First-principles data

At the hybrid DFT (HSE06) level, Ba2 Co1 O6 Os1 [P4/mmm, no. 123] (67% unlike-species pairs, P4/mmm ordering) shows a net spin moment of 0.68 Bohr magnetons per atom.